DFT results

formula & space group & case & theory & remark & result & expt. \\
\hline
SnPb$_2$MgS$_4$ & P2/m & - & BLYP & - & atomic volume 25.8 A^3/atom & - \\
Cd2Hg2SeS2Te & Pm & - & PET-OMat-S (machine-learned potential) & - & atomic volume 29.8 A^3/atom & - \\
platinum monosulfide & P4$_2$/m & -1.5% (001) biaxial strain & HSE06 & - & calculated minimum direct energy gap 1.326 eV; total energy per atom referenced to zero strain 6.576 meV per atom; ⟨σ$_∥$⟩ (tension positive) -4.178 GPa & unstrained PtS (P42/mmc): optical gap = 0.8 eV (300 K, direct) \\
GaAuPdCa & R3m & - & PBEsol & without LO-TO splitting & highest-frequency Γ mode without LO–TO splitting 199 cm^-1 & - \\
In$_2$Pd & P4/nmm & - & PBEsol & - & c-axis resistivity–mean free path product 29.84 10⁻¹⁶ Ω m² & - \\
Ti$_3$La$_4$O$_{12}$ & R$\bar{3}$ & +2.25% (0001) biaxial strain & r2SCAN & - & cell parameter a 5.687 Å; unit cell dimension c 25.78 Å; mass per unit volume 6.148 g/cm3; mean distance to the closest neighbouring atom 2.037 Å; shortest La–X distance (X in the first shell) 2.451 Å; maximum distance from La to its first-shell neighbors 2.816 Å & unstrained Ti3La4O12 (12R, R-3): a = 5.551, c = 26.178 Å \\
AgCu$_2$Nb & P4/mmm & - & PBEsol & - & min. optical phonon freq. at Γ (imag. as negative) 99.90 cm^-1; mean free path l$_e$ of conduction electrons at 300 K 4.882 nm & - \\
selenium disulfide & P1 & - & SevenNet-l3i5+D3(BJ) (machine-learned potential) & - & atomic volume 26.5 A^3/atom & - \\
Cd$_3$S$_2$Se & Immm & external pressure of 1 GPa & WC & - & density of states within about 0.2 eV of the Fermi energy 0.187 states/eV per atom & - \\
Sn$_4$AuPtMg$_2$Ba$_4$ & Imm2 & - & SOGGA11 & - & density of states within about 0.4 eV of the Fermi energy 0.648 states/eV per atom & - \\
C40 chromium disilicide & - & external pressure of 5 GPa & r2SCAN & - & cell parameter a 4.333 Å; unit cell dimension c 6.275 Å; mass per unit volume 5.280 g/cm3; mean distance to the closest neighbouring atom 2.436 Å; shortest Si–X distance (X in the first shell) 2.435 Å; maximum distance from Si to its first-shell neighbors 2.506 Å & CrSi2 (C40 type, P6222) at ambient pressure: a = 4.431 Å (298 K); CrSi2 (C40, P6222) at ambient pressure: density = 4910 kg/m³, or 4.91 g/cm³ \\
BeNa2I3Br & Cm & - & r2SCAN & - & G$_{Hill}$ 4.89 GPa; VRH Young's modulus 12.54 GPa; ν$_{VRH}$ 0.282; aggregate compressional wave velocity V$_P$ 2.162 km/s; shear sound speed (polycrystalline) 1.192 km/s & - \\